Computed values

According to WC, ZnCd3Te3Se in R3m, #160 (remark: doubtful: it includes the strain energy of another functional's geometry) has an energy of mixing from ZnCd3Te4 and ZnCd3Se4 in the P-43m structure of 10.88 meV/atom.